r²SCAN+rVV10 predicts that α-cristobalite SiO2(101) with 4.9 F per nm², after adsorbing 4.9 HF per nm² (1.63 nm² cell) (remark: a rebuilt layer, which a real surface needn't reach) has a shift of the vacuum level from the unmodified surface, relative to the potential deep in the slab of -0.43 eV.

r²SCAN+rVV10 gives 4H-SiC(0001), with one H on each top Si atom, after adsorbing 2.0 O per nm² (cell area 0.98 nm²) (remark: a rebuilt layer, which a real surface needn't reach; on the hexagonally stacked one of this polytype's two terraces; this method missed its lab check on level shifts) a shift of the vacuum level from the unmodified surface, relative to the potential deep in the slab of -0.28 eV.

rev-vdW-DF2//r²SCAN+rVV10 gives Si0.5Ge0.5(100)-(2×1), with one H on each dimer atom, after replacing 4.9 H per nm² by F (1.23 nm² cell) (remark: a rebuilt layer, which a real surface needn't reach; one random arrangement of the alloy; r2SCAN+rVV10 missed its lab check on level shifts) a shift of the vacuum level from the unmodified surface, relative to the potential deep in the slab of 0.81 eV.

HSE06//r²SCAN+rVV10 gives Si(111):H, one H on each top Si atom, after substituting F for 2.6 H per nm² (cell area 1.15 nm²) (remark: r2SCAN+rVV10 missed its lab check on level shifts) a shift of the vacuum level from the unmodified surface, relative to the potential deep in the slab of 0.66 eV.

RPBE//r²SCAN+rVV10 predicts that In2O3(111) (bixbyite phase, hydroxylated, 3.4 μ-OH/nm²) + 2.3 adsorbed HF/nm² (cell area 1.78 nm²) (remark: a rebuilt layer, which a real surface needn't reach) has a shift of the vacuum level from the unmodified surface, relative to the potential deep in the slab of 1.12 eV.

r²SCAN+rVV10 predicts that HCl-adsorbed a-Al2O3 (2.7 HCl/nm², initially bare surface) (cell area 1.11 nm²) (remark: a rebuilt layer, which a real surface needn't reach; one patch of a glass that a learned potential made) has a shift of the vacuum level from the unmodified surface, relative to the potential deep in the slab of 0.06 eV.

r²SCAN+rVV10 predicts that initially clean InP(110) after adsorption of 4.1 Cl atoms per nm² (cell area 1.47 nm²) (remark: a rebuilt layer, which a real surface needn't reach; this method missed its lab check on level shifts) has a shift of the vacuum level from the unmodified surface, relative to the potential deep in the slab of 1.30 eV.

r²SCAN+rVV10 gives AlN(10-10), with one NH2 on each top Al and one H on each top N, after replacing 4.3 NH2 per nm² by F (cell area 0.93 nm²) a shift of the vacuum level from the unmodified surface, relative to the potential deep in the slab of 1.40 eV.